When the (001) CsLiI$_{2}$ surface (space group #71) (film 8.6 angstroms in thickness) is calculated with MGGAC, the CBM depth below vacuum is 1.2 eV.